When the gas-phase dissociative electron attachment e⁻ + ZnCl(NEt2) → ZnCl + NEt2⁻ is calculated with r2SCAN-D4//ωB97X-D3(BJ) (remark: not checked against measurements), the thermochemical threshold energy at 0 K is 2.19 eV.
When N on O's site next to Zr on In's site in bixbyite In2O3 [Ia-3] (charge 0, on the In site with 6 O at 2.13 to 2.23 Å) is calculated with DFT (r2SCAN), the Bader charge of O (mean over 2 atoms 2.3 Å from the defect's centre) is -1.33 e, the Bader charge of O (one atom 2.5 Å from the defect's centre) is -1.32 e, the Bader charge of In (mean over 2 atoms 2.6 Å from the defect's centre) is 1.88 e, the Bader charge of O (one atom 2.7 Å from the defect's centre) is -1.32 e, the Bader charge of In (one atom 2.9 Å from the defect's centre) is 1.87 e and the Bader charge of O (one atom 3.0 Å from the defect's centre) is -1.32 e.